At the rev-vdW-DF2 level, MgHg3O4 (Cmcm) shows a computed E_g^dir of 0.719 eV.

According to LDA, Ag2TiSe3 (Imm2) has a computed E_g^dir of 1.077 eV.

At the DD-r²SCANH level, CsSnH (Ama2) (+1.5% shear strain between [010] and [100]) shows a computed E_g^dir of 1.481 eV.

According to r²SCAN+D3(BJ), AlGa2SbO7 (Cm) has a computed E_g^dir of 2.606 eV.

According to B3PW91, MgAg2GeS4 (I-42m) has a computed E_g^dir of 2.322 eV.

At the HSE06 level, FrLiMgTeSe (C2221) shows a computed E_g^dir of 3.235 eV.

At the Hartree-Fock level, MgHg2Te3 (Cmc21) shows a computed E_g^dir of 6.616 eV.

According to HSE06, Ca4ZnO5 (I4) (applied [001]–[110] shear of +1.8%) has a computed E_g^dir of 4.878 eV, a strain energy per atom of 1.003 meV per atom and a shear component of the stress tensor of 1.367 GPa.

At the PBEsol level, KYTe2 (R3m) shows a computed E_g^dir of 1.909 eV.

At the HSE06 level, MgPb2SnSe4 (C2/m) (at 3 GPa) shows a computed E_g^dir of 0.804 eV.

At the HSE06 level, Cu2ZnSnS2Te2 (Fmm2) (at 4 GPa) shows a computed E_g^dir of 0.625 eV.

At the HSEsol level, CsMg2Cd2As3 (Pmmm) (at the lattice parameters of CsMg2Zn2As3) shows a computed E_g^dir of 1.093 eV.